We ran r²SCAN on KSbS$_{2}$O$_{8}$ (P2$_{1}$/c) and found that its volume is 14.3 Å³ per atom.
When Cu10Zn4FeGe5S20 (C2) is calculated with r²SCAN, the nearest neighbours (Ge–S) is 2.25 Å, the nearest neighbours (Cu–S) is 2.28 Å, the nearest neighbours (Fe–S) is 2.32 Å and the nearest neighbours (Zn–S) is 2.35 Å.
When ScY$_{2}$CaS$_{4}$ (P2/m) is calculated with r²SCAN, the interband ε2 (3 eV) is 0.67 and the interband ε2 (5 eV) is 4.2.
We ran r²SCAN on BaTi2O5 (C2/m) and found that its gap slope with pressure is 2.8 meV/GPa, its computed gap slope with log volume is -0.37 eV, its computed least direct gap slope with log volume is -0.64 eV and its hydrostatic bulk modulus is 133 GPa.
When Ni$_{6}$Sc$_{12}$P (Im$\bar{3}$) is calculated with r²SCAN, the colour CIELAB (L*) is 77, the colour CIELAB (a*) is -2, the colour CIELAB (b*) is 2 and the colour CIELAB (C*) is 2.
We ran r²SCAN on Rb$_{5}$SiO$_{5}$H (C2/m) and found that its energy above hull is 0.0 meV/atom, its cohesive energy is 4.05 eV/atom and its density is 3.90 g/cm³.
We ran r²SCAN on PtRu$_{3}$Ti$_{4}$ (Pmmm) and found that its mean Bader basin volume (Ti) is 9.2 Å³, its mean Bader basin volume (Ru) is 19.7 Å³ and its mean Bader basin volume (Pt) is 21.6 Å³.
We ran r2SCAN+U on V6O11 (P-1) and found that its hole mass (at 14° from b) is 2.8 m_e, its hole mass (at 15° from the normal to the bc plane) is 9.2 m_e and its hole mass (at 4° from the normal to the ab plane) is 12 m_e.